First-principles data

compound & symmetry & case & theory & remark & result \\
\hline
single Mo atom on freestanding 1H-WS$_{2}$ monolayer with an S divacancy formed by removing the top and bottom S atoms of one column & - & - & r2SCAN+rVV10 & this method missed its lab check & E$_{sheet}$ + E$_{free}$ atom − E$_{sheet}$+atom at the most stable site 3.27 eV; energy at the top of the pass-through barrier, relative to the atom far from the sheet 0.11 eV; energy of the Mo atom at its global minimum site, bulk Mo as reference 2.72 eV; transition-state energy for passing through the sheet, relative to bulk Mo 6.10 eV; relative energy of the deepest site (zero: adatom on pristine sheet) -2.46 eV; E$_{TS}$ for penetration vs. adatom on the pristine sheet 0.92 eV \\
single Sb atom on freestanding monolayer h-BN with one N vacancy & - & - & HSE06+rVV10 on r2SCAN+rVV10 geometries & the same calculation in r2SCAN+rVV10 missed its lab check & E$_{sheet}$ + E$_{free}$ atom − E$_{sheet}$+atom at the most stable site 4.55 eV; energy at the top of the pass-through barrier, relative to the atom far from the sheet 1.90 eV; relative energy of the deepest site (zero: adatom on pristine sheet) -4.38 eV; E$_{TS}$ for penetration vs. adatom on the pristine sheet 2.07 eV \\
Ag adatom on a free-standing 1T-SnS$_{2}$ monolayer with a nearest-neighbour S divacancy across the layer, one vacancy in the top and one in the bottom face & - & - & rev-vdW-DF2 on r2SCAN+rVV10 geometries & the same calculation in r2SCAN+rVV10 missed its lab check & E$_{sheet}$ + E$_{free}$ atom − E$_{sheet}$+atom at the most stable site 1.93 eV; energy at the top of the pass-through barrier, relative to the atom far from the sheet -1.13 eV; relative energy of the deepest site (zero: adatom on pristine sheet) -0.35 eV; E$_{TS}$ for penetration vs. adatom on the pristine sheet 0.44 eV \\
single nickel atom on free-standing monolayer 1H-MoS$_{2}$ with O in place of both S atoms of one column & - & - & rev-vdW-DF2 on r2SCAN+rVV10 geometries & the same calculation in r2SCAN+rVV10 missed its lab check; a site away from the opening is lower & E$_{sheet}$ + E$_{free}$ atom − E$_{sheet}$+atom at the most stable site 2.96 eV; relative energy of the deepest site (zero: adatom on pristine sheet) 0.46 eV \\
individual Ag atom on free-standing graphene with a pore-6 defect (six atoms of one ring removed) and 6 N substitutionals on the rim sites & - & - & RPBE on r2SCAN+rVV10 geometries & the same calculation in r2SCAN+rVV10 missed its lab check & E$_{sheet}$ + E$_{free}$ atom − E$_{sheet}$+atom at the most stable site 2.36 eV; relative energy of the deepest site (zero: adatom on pristine sheet) -2.60 eV \\
Cu & Fm-3m & pair of substitutional phosphorus atoms on the Cu sublattice, periodic simulation cell of 108 sites & RPBE on rescaled r2SCAN geometries & the same calculation in r2SCAN missed its lab check on indium's pairs in Cu and Ag; the two sharing one site, which wasn't tried, may be lower & binding energy E$_{b}$ in the most energetically favorable arrangement identified (positive values indicate attraction) 0.040 eV \\
Re single atom on pristine 1H-phase MoSe$_{2}$ monolayer, free-standing & - & - & rev-vdW-DF2 on r2SCAN+rVV10 geometries & the same calculation in r2SCAN+rVV10 missed its lab check; a second code binds it more weakly & E$_{sheet}$ + E$_{free}$ atom − E$_{sheet}$+atom at the most stable site 2.68 eV; energy at the top of the pass-through barrier, relative to the atom far from the sheet -1.40 eV \\
isolated V atom on substrate-free 1H-MoS$_{2}$ single layer with a same-side S vacancy pair on nearest-neighbour sites of the upper face & - & - & rev-vdW-DF2 on r2SCAN+rVV10 geometries & the same calculation in r2SCAN+rVV10 missed its lab check & E$_{sheet}$ + E$_{free}$ atom − E$_{sheet}$+atom at the most stable site 4.61 eV; energy at the top of the pass-through barrier, relative to the atom far from the sheet -2.34 eV; relative energy of the deepest site (zero: adatom on pristine sheet) -1.95 eV; E$_{TS}$ for penetration vs. adatom on the pristine sheet 0.31 eV \\
Ir & Fm-3m & Al_Ir-H_i pair, cell with 108 lattice sites, defect–defect distance 2.14 Å, 4 bridging host atoms, H 5-fold coordinated to Ir & RPBE on rescaled r2SCAN geometries & not checked against measurements & binding energy (positive for attraction) 0.019 eV \\
one Sb atom on a free-standing InSe monolayer missing one Se atom from its upper face & - & - & rev-vdW-DF2 on r2SCAN+rVV10 geometries & the same calculation in r2SCAN+rVV10 missed its lab check; may not be converged & E$_{sheet}$ + E$_{free}$ atom − E$_{sheet}$+atom at the most stable site 2.69 eV; energy at the top of the pass-through barrier, relative to the atom far from the sheet -0.06 eV; relative energy of the deepest site (zero: adatom on pristine sheet) -2.38 eV; E$_{TS}$ for penetration vs. adatom on the pristine sheet 0.26 eV \\
Al & Fm-3m & Cu_Al–S_Al pair (with S off-center), cell with 108 lattice sites, actual separation 5.08 Å, nominal site separation 4.88 Å, no bridging host atom, S 3-fold coordinated to Al & PBEsol on rescaled r2SCAN geometries & the same calculation in r2SCAN missed its lab check on indium's pairs in Cu and Ag; takes r2SCAN's k-mesh correction, which is too large for this functional; may include binding to the vacancy beside S; may not be converged with the k-mesh & binding energy (positive for attraction) 0.055 eV \\
Zr adatom on free-standing graphene with a tetravacancy (one C and its three nearest neighbours removed) & - & - & RPBE on r2SCAN+rVV10 geometries & the same calculation in r2SCAN+rVV10 missed its lab check & E$_{sheet}$ + E$_{free}$ atom − E$_{sheet}$+atom at the most stable site 5.74 eV; energy at the top of the pass-through barrier, relative to the atom far from the sheet -5.42 eV; relative energy of the deepest site (zero: adatom on pristine sheet) -4.35 eV; E$_{TS}$ for penetration vs. adatom on the pristine sheet -4.03 eV \\
one In atom on free-standing monolayer 1H-WSe2 with one Se vacancy in the upper face & - & - & rev-vdW-DF2 on r2SCAN+rVV10 geometries & the same calculation in r2SCAN+rVV10 missed its lab check & E$_{sheet}$ + E$_{free}$ atom − E$_{sheet}$+atom at the most stable site 2.13 eV; energy at the top of the pass-through barrier, relative to the atom far from the sheet 3.96 eV; relative energy of the deepest site (zero: adatom on pristine sheet) -1.41 eV; E$_{TS}$ for penetration vs. adatom on the pristine sheet 4.67 eV \\
one Sn atom on free-standing graphene with a divacancy whose 4 rim atoms each carry one H & - & - & r2SCAN+rVV10 & this method missed its lab check & E$_{sheet}$ + E$_{free}$ atom − E$_{sheet}$+atom at the most stable site 1.16 eV; energy at the top of the pass-through barrier, relative to the atom far from the sheet 1.73 eV; energy of the Sn atom at its global minimum site, bulk Sn as reference 2.23 eV; transition-state energy for passing through the sheet, relative to bulk Sn 5.12 eV; relative energy of the deepest site (zero: adatom on pristine sheet) -0.70 eV; E$_{TS}$ for penetration vs. adatom on the pristine sheet 2.19 eV \\
one tungsten atom on a free-standing graphene sheet with a double-vacancy defect & - & - & r2SCAN+rVV10 & this method missed its lab check & E$_{sheet}$ + E$_{free}$ atom − E$_{sheet}$+atom at the most stable site 8.51 eV; energy at the top of the pass-through barrier, relative to the atom far from the sheet -7.01 eV; energy of the W atom at its global minimum site, bulk W as reference -0.15 eV; transition-state energy for passing through the sheet, relative to bulk W 1.35 eV; relative energy of the deepest site (zero: adatom on pristine sheet) -7.92 eV; E$_{TS}$ for penetration vs. adatom on the pristine sheet -6.41 eV \\
Au (single atom) / pristine free-standing graphene & - & - & HSE06+rVV10 on r2SCAN+rVV10 geometries & the same calculation in r2SCAN+rVV10 missed its lab check & E$_{sheet}$ + E$_{free}$ atom − E$_{sheet}$+atom at the most stable site 0.31 eV; energy at the top of the pass-through barrier, relative to the atom far from the sheet 10.85 eV \\